Computed values

* BiSc3B4O12(10-11) (space group R3, no. 146): r2SCAN surface energy per unit area 0.86 J/m²
* AlScTe3Cl(0001) (space group P-3m1, no. 164): r2SCAN+D4 surface energy per unit area 0.06 J/m²
* cubic inverse perovskite Ca3SiO(100): PBEsol surface energy per unit area 1.01 J/m²
* Ir4SiTe7 (space group R3), (12-32) surface: r2SCAN surface energy per unit area 0.71 J/m²
* CuNi2Ti(110) (space group I4/mmm, no. 139), spin polarization neglected: r2SCAN surface energy per unit area 2.54 J/m²
* Re5W3Zr4(102) (space group Amm2, no. 38): r2SCAN surface energy per unit area 3.12 J/m²
* ReN2H (space group R3m), (11-20) surface: r2SCAN+rVV10 surface energy per unit area 3.13 J/m²
* Be4Sr3BaF16(011) (space group P1, no. 1): r2SCAN surface energy per unit area 0.40 J/m²